r²SCAN predicts that Y2(SeO4)3 in Pbcn, orthorhombic has a total magnetic moment per atom of 0.0 μB per atom. HSEsol gives MgCd8Zn7Te12Se4 in P1, triclinic a total magnetic moment per atom of 0.0 μB per atom.